Formula; Space group; Method; Result
Ba2La2Si4O13; P-1; r²SCAN; "mean atoms-in-molecules (AIM) charge on Ba 1.66 e; mean atoms-in-molecules (AIM) charge on La 2.26 e; mean atoms-in-molecules (AIM) charge on Si 3.30 e; mean atoms-in-molecules (AIM) charge on O -1.62 e"
SrLaMnTiO6; P2/c; r²SCAN+U; "mean atoms-in-molecules (AIM) charge on Sr 1.62 e; mean atoms-in-molecules (AIM) charge on La 2.16 e; mean atoms-in-molecules (AIM) charge on Mn 1.80 e; mean atoms-in-molecules (AIM) charge on Ti 2.37 e; mean atoms-in-molecules (AIM) charge on O -1.32 e"
LaNb2Fe9; R-3m; r²SCAN; "mean atoms-in-molecules (AIM) charge on La 1.26 e; mean atoms-in-molecules (AIM) charge on Nb 0.88 e; mean atoms-in-molecules (AIM) charge on Fe -0.34 e"
K4PuO6; R-3c; r²SCAN; "mean atoms-in-molecules (AIM) charge on K 0.86 e; mean atoms-in-molecules (AIM) charge on Pu 2.73 e; mean atoms-in-molecules (AIM) charge on O -1.03 e"
Rb2Co2NpS4; C2/m; r²SCAN; "mean atoms-in-molecules (AIM) charge on Rb 0.81 e; mean atoms-in-molecules (AIM) charge on Co 0.67 e; mean atoms-in-molecules (AIM) charge on Np 1.86 e; mean atoms-in-molecules (AIM) charge on S -1.20 e"
Pt6AuZn5; Immm; r²SCAN; "mean atoms-in-molecules (AIM) charge on Pt -0.55 e; mean atoms-in-molecules (AIM) charge on Au -0.18 e; mean atoms-in-molecules (AIM) charge on Zn 0.70 e"
K3MnBrF6; P4/mbm; r²SCAN+U; "mean atoms-in-molecules (AIM) charge on K 0.89 e; mean atoms-in-molecules (AIM) charge on Mn 2.26 e; mean atoms-in-molecules (AIM) charge on Br -0.78 e; mean atoms-in-molecules (AIM) charge on F -0.69 e"
Ca5Ir19P12; P-62m; r²SCAN; "mean atoms-in-molecules (AIM) charge on Ca 1.40 e; mean atoms-in-molecules (AIM) charge on Ir -0.37 e; mean atoms-in-molecules (AIM) charge on P 0.00 e"
HfZrFe2Ir2Al2; P-4m2; r²SCAN; "mean atoms-in-molecules (AIM) charge on Hf 1.65 e; mean atoms-in-molecules (AIM) charge on Zr 1.64 e; mean atoms-in-molecules (AIM) charge on Fe -0.62 e; mean atoms-in-molecules (AIM) charge on Ir -2.85 e; mean atoms-in-molecules (AIM) charge on Al 1.83 e"
Rb2VI5Br; Fmm2; r²SCAN+U+rVV10; "mean atoms-in-molecules (AIM) charge on Rb 0.85 e; mean atoms-in-molecules (AIM) charge on V 1.49 e; mean atoms-in-molecules (AIM) charge on I -0.52 e; mean atoms-in-molecules (AIM) charge on Br -0.57 e"
LiLaTl2; Fm-3m; r²SCAN; "mean atoms-in-molecules (AIM) charge on Li 0.87 e; mean atoms-in-molecules (AIM) charge on La 1.32 e; mean atoms-in-molecules (AIM) charge on Tl -1.10 e"
V5Ga2C3; R-3m; r²SCAN; "mean atoms-in-molecules (AIM) charge on V 1.29 e; mean atoms-in-molecules (AIM) charge on Ga -0.62 e; mean atoms-in-molecules (AIM) charge on C -1.73 e"
Y11Pt4Ga9; Cmmm; r²SCAN; "mean atoms-in-molecules (AIM) charge on Y 1.57 e; mean atoms-in-molecules (AIM) charge on Pt -1.87 e; mean atoms-in-molecules (AIM) charge on Ga -1.08 e"
C12H16MoO7P; P-1; r²SCAN+rVV10; "mean atoms-in-molecules (AIM) charge on Mo 1.21 e; mean atoms-in-molecules (AIM) charge on H 0.07 e; mean atoms-in-molecules (AIM) charge on C 0.34 e; mean atoms-in-molecules (AIM) charge on P 2.47 e; mean atoms-in-molecules (AIM) charge on O -1.28 e"
BaFe4InO7; P21; r²SCAN+U; "mean atoms-in-molecules (AIM) charge on Ba 1.59 e; mean atoms-in-molecules (AIM) charge on Fe 1.44 e; mean atoms-in-molecules (AIM) charge on In 1.99 e; mean atoms-in-molecules (AIM) charge on O -1.34 e"
Sr2Ca6Mn8O21; P1; r²SCAN+U; "mean atoms-in-molecules (AIM) charge on Sr 1.58 e; mean atoms-in-molecules (AIM) charge on Ca 1.60 e; mean atoms-in-molecules (AIM) charge on Mn 1.79 e; mean atoms-in-molecules (AIM) charge on O -1.29 e"
YCo2Ga2B; P4/mmm; r²SCAN; "mean atoms-in-molecules (AIM) charge on Y 1.68 e; mean atoms-in-molecules (AIM) charge on Co -0.26 e; mean atoms-in-molecules (AIM) charge on Ga -0.29 e; mean atoms-in-molecules (AIM) charge on B -0.59 e"
Sc4Co3Ga; P4/mmm; r²SCAN; "mean atoms-in-molecules (AIM) charge on Sc 1.44 e; mean atoms-in-molecules (AIM) charge on Co -1.42 e; mean atoms-in-molecules (AIM) charge on Ga -1.50 e"
Na2ZnGe2Se6; I4/mcm; r²SCAN+rVV10; "mean atoms-in-molecules (AIM) charge on Na 0.87 e; mean atoms-in-molecules (AIM) charge on Zn 0.83 e; mean atoms-in-molecules (AIM) charge on Ge 1.02 e; mean atoms-in-molecules (AIM) charge on Se -0.77 e"
Co3Ge4; Pnma; r²SCAN; "mean atoms-in-molecules (AIM) charge on Co -0.14 e; mean atoms-in-molecules (AIM) charge on Ge 0.11 e"
Y2GeSe; R-3m; r²SCAN+rVV10; "mean atoms-in-molecules (AIM) charge on Y 1.76 e; mean atoms-in-molecules (AIM) charge on Ge -2.04 e; mean atoms-in-molecules (AIM) charge on Se -1.47 e"
Ba2RhCu2; R-3m; r²SCAN+rVV10; "mean atoms-in-molecules (AIM) charge on Ba 0.83 e; mean atoms-in-molecules (AIM) charge on Rh -0.89 e; mean atoms-in-molecules (AIM) charge on Cu -0.29 e"
Sr6PtAu2; P21/c; r²SCAN; "mean atoms-in-molecules (AIM) charge on Sr 1.08 e; mean atoms-in-molecules (AIM) charge on Pt -2.22 e; mean atoms-in-molecules (AIM) charge on Au -2.12 e"
Ba2NiRuO6; Fm-3m; r²SCAN+U; "mean atoms-in-molecules (AIM) charge on Ba 1.60 e; mean atoms-in-molecules (AIM) charge on Ni 1.40 e; mean atoms-in-molecules (AIM) charge on Ru 2.19 e; mean atoms-in-molecules (AIM) charge on O -1.13 e"
Pt3Cu4Zn; Immm; r²SCAN; "mean atoms-in-molecules (AIM) charge on Pt -0.58 e; mean atoms-in-molecules (AIM) charge on Cu 0.26 e; mean atoms-in-molecules (AIM) charge on Zn 0.69 e"
C12H9N5PtS2; P-1; r²SCAN+rVV10; "mean atoms-in-molecules (AIM) charge on Pt 0.55 e; mean atoms-in-molecules (AIM) charge on C 0.35 e; mean atoms-in-molecules (AIM) charge on N -1.31 e; mean atoms-in-molecules (AIM) charge on H 0.14 e; mean atoms-in-molecules (AIM) charge on S 0.23 e"
Y2GeSi; P21/m; r²SCAN; "mean atoms-in-molecules (AIM) charge on Y 1.52 e; mean atoms-in-molecules (AIM) charge on Ge -1.54 e; mean atoms-in-molecules (AIM) charge on Si -1.50 e"
Tl2ZnSnF6; R-3; r²SCAN; "mean atoms-in-molecules (AIM) charge on Tl 0.87 e; mean atoms-in-molecules (AIM) charge on Zn 1.51 e; mean atoms-in-molecules (AIM) charge on Sn 1.66 e; mean atoms-in-molecules (AIM) charge on F -0.82 e"
DyNiIn2; Cmcm; r²SCAN; "mean atoms-in-molecules (AIM) charge on Dy 1.49 e; mean atoms-in-molecules (AIM) charge on Ni -0.87 e; mean atoms-in-molecules (AIM) charge on In -0.31 e"
Ca4RuIr2; C2/m; r²SCAN; "mean atoms-in-molecules (AIM) charge on Ca 1.28 e; mean atoms-in-molecules (AIM) charge on Ru -1.45 e; mean atoms-in-molecules (AIM) charge on Ir -1.84 e"
Fr8I3Br4; C2/m; r²SCAN+rVV10; "mean atoms-in-molecules (AIM) charge on Fr 0.78 e; mean atoms-in-molecules (AIM) charge on I -0.82 e; mean atoms-in-molecules (AIM) charge on Br -0.86 e"
Mn4GaAl3; Pmmm; r²SCAN; "mean atoms-in-molecules (AIM) charge on Mn -0.26 e; mean atoms-in-molecules (AIM) charge on Ga -0.68 e; mean atoms-in-molecules (AIM) charge on Al 0.57 e"